Calculated properties

Formula & Space group & System & Method & Result \\
\hline
MgAg2SnSe4 & I-42m & +1% biaxial strain parallel to (100), zero out-of-plane strain & rMS-RPBEl & energy relative to the unstrained cell 1.444 meV/atom; mean in-plane stress, positive in tension 0.871 GPa \\
chalcopyrite copper aluminum telluride & - & ε_biax = -3% in the (100) plane & DFT (r2SCAN) & energy relative to the unstrained cell 12.39 meV/atom; mean in-plane stress, positive in tension -2.484 GPa \\
PtS (platinum monosulfide) & P4_2/m & ε_biax = +0.75% in the (001) plane & SevenNet-l3i5 (machine-learned potential) & energy relative to the unstrained cell 1.112 meV/atom; mean in-plane stress, positive in tension 1.313 GPa \\
ScCu2GaO4 & P-3m1 & ε_biax = +2.25% in the (0001) plane & DFT (PBEsol) & energy relative to the unstrained cell 8.095 meV/atom; mean in-plane stress, positive in tension 5.016 GPa \\
In2CdF4 & I4/mmm & ε_biax = +2.4% in the (001) plane & r²SCAN+rVV10 & energy relative to the unstrained cell 6.436 meV/atom; mean in-plane stress, positive in tension 2.594 GPa \\
PbSe2 (lead diselenide) & I4/mcm & ε_biax = +0.75% in the (001) plane & GFN1-xTB (tight binding) & energy relative to the unstrained cell 1.134 meV/atom; mean in-plane stress, positive in tension 1.050 GPa \\
Cu2InGaSe4 & I-4 & +2% uniaxial strain along [110], other dimensions held & SevenNet-0 (machine-learned potential) & energy relative to the unstrained cell 2.229 meV/atom; uniaxial stress, positive in tension 1.472 GPa \\
K2NiF4-type C2S & - & +2% biaxial strain parallel to (100), zero out-of-plane strain & rigid-ion Morse (force field) & energy relative to the unstrained cell 10.06 meV/atom; mean in-plane stress, positive in tension 6.930 GPa \\